Calculations on a 2D form of ordered GeSe₀.₅Te₀.₅ with r2SCAN+rVV10 (remark: doubtful) yield a conduction-band effective mass of 0.60 m_0.

Calculations on Na1 O2 Pb1 in No. 123 with DFT-PBEsol yield a bulk modulus of 104 GPa.

With DFT-PBE, we obtain for a 2D form of Mo1 Se4 Zr1 a workfunction of 5.65 eV.

Calculations on trigonal Te in No. 152 (biaxially strained by -1.5% in the (0001) plane) with PBE+D3(BJ) yield a minimum optical phonon frequency ω_min at the Γ point (imaginary modes negative) of 76.34 cm^-1.

With GFN1-xTB (tight binding), we obtain for a 2D form of ordered WS₁.₅Se₀.₅ (in-plane uniaxial ε = +1%, ⊥ shortest lattice translation, other dimensions kept constant) an energy difference ΔE with respect to the unstrained lattice of 1.052 meV/atom and a σ2D (uniaxial, tensile positive) of 1.105 N/m.

With PBEsol+D3(BJ), we obtain for ordered Mg₀.₅Zn₀.₅Se in No. 186 a harmonic mean of the directional hole effective masses of 0.352 m_0, a shear modulus (VRH average) of 16.56 GPa, a Young's modulus E in the Hill approximation of 45.31 GPa, an elastic stiffness c11 of 81.27 GPa and an elastic stiffness c12 of 48.36 GPa.

Calculations on As2 Bi1 Cl2 V1 in No. 6 with HSEsol yield a magnetic moment per atom of 0.33 μB/atom.

With HSEsol, we obtain for Mo1 S3 Te1 V1 in No. 156 a magnetic moment per atom of 0.17 μB/atom.

With DFT-PBEsol, we obtain for Ca1 Na1 in No. 123 (in the SrCa lattice) a mean nearest-neighbour distance of 4.014 Å and a Na-site bond length averaged over the 12 nearest neighbours of 4.023 Å.

Calculations on C1 Ge2 Pb1 in No. 160 with MACE-MPA-0 (machine-learned potential) yield a cell volume per atom of 21.1 Å³ per atom.

Calculations on Co1 Fe1 Ni5 Pt1 in No. 123 (-1.2% axial strain in the [110] direction) with PET-OMat-S (machine-learned potential) yield an energy difference ΔE with respect to the unstrained lattice of 1.387 meV/atom and a uniaxial tensile stress (negative in compression) of -3.264 GPa.

With DFT-PBEsol, we obtain for Pb1 Si6 Sn1 in No. 160 (in the SnGeSi₆ lattice) a mean nearest-neighbour distance of 2.385 Å and a Pb-site bond length averaged over the 4 nearest neighbours of 2.589 Å.

With MACE-MPA-0 (machine-learned potential), we obtain for N3 Nb1 Ti1 V1 in No. 12 an isotropic aggregate VS of 4.134 km s⁻¹ and a ΘD (elastic) of 645.3 K.

With PET-OMAD-S (machine-learned potential), we obtain for Cd6 Se7 Sn2 Te1 in No. 6 a minimum optical phonon frequency ω_min at the Γ point (imaginary modes negative) of 31.68 cm^-1.

Calculations on zinc-blende MnN with DFT-r2SCAN (remark: without LO-TO splitting) yield a highest-frequency Γ mode without LO–TO splitting of 549 cm^-1.

With DFT-PBE, we obtain for Hf1 S8 Sn2 Zr1 in No. 12 a formation energy of -0.90 eV per atom.

With DFT-PBEsol, we obtain for Li1 Ni1 O2 in No. 123 a bulk modulus of 193 GPa.

With r2SCAN+D3(BJ)-ATM, we obtain for Al1 Ga4 N6 Sc1 in No. 8 (-2.4% axial strain in the [001] direction) a cell volume per atom of 11.5 Å³ per atom.

With DFT-PBEsol, we obtain for MnFe2Ni3 in P2/m (-1.5% biaxial strain in the (001) plane) a longest Mn–neighbour distance in the first coordination sphere of 2.481 Å and a (001) out-of-plane strain of 0.510 %.

Calculations on Al3 C3 Mo4 Sc2 in No. 63 with DFT-PBE yield a cell volume per atom of 14.3 Å³ per atom.

With SevenNet-l3i5 (machine-learned potential), we obtain for Ge2 Hf1 O8 Zr1 in No. 6 a shear modulus (VRH average) of 28.82 GPa, a Young's modulus E in the Hill approximation of 77.98 GPa, a Poisson's ratio νH in the Hill approximation of 0.353, a longitudinal wave velocity of the polycrystalline aggregate of 4.471 km s⁻¹, an isotropic aggregate VS of 2.132 km s⁻¹ and a ΘD (elastic) of 313.1 K.

Calculations on Bi2 S1 Te2 in No. 166 (biaxially strained by +0.8% in the (0001) plane) with CHGNet 0.3.0+D3(BJ) (machine-learned potential) yield an energy difference ΔE with respect to the unstrained lattice of 0.296 meV/atom and an average in-plane stress (tensile positive) of 0.191 GPa.

Calculations on ScGaAl2N4 in Pm (+3.6% shear strain between [001] and [010]) with PET-OMAD-S (machine-learned potential) yield an energy difference ΔE with respect to the unstrained lattice of 3.290 meV/atom and a shear stress τ of 2.518 GPa.

With PET-OMat-S (machine-learned potential), we obtain for Ge1 Si1 W1 in No. 107 a shear modulus (VRH average) of 138.2 GPa, a Young's modulus E in the Hill approximation of 333.1 GPa, an elastic stiffness c11 of 325.8 GPa, an elastic stiffness c12 of 136.8 GPa, an elastic stiffness c13 of 91.95 GPa and an elastic stiffness c33 of 403.9 GPa.